At the r²SCAN+rVV10 level, FNO adsorbed on bare Cu(111) (coverage 1.14 per nm², reacted: split into F (on Cu) and NO (on Cu), 1 F-N bond opened) shows a shortest F-Cu bond length between adsorbate and surface of 2.05 Å and a shortest N-Cu bond length between adsorbate and surface of 1.96 Å.